orthorhombic lead zirconium oxide, S on the O site, on the 4f site with 2 Zr neighbours at a mean 2.05 Å by DFT-r2SCAN → Bader charge of the S atom (defect charge +6) 1.66 e, Bader charge of the S atom (defect charge 0) -1.19 e, Bader charge of the S atom (defect charge -2) -1.18 e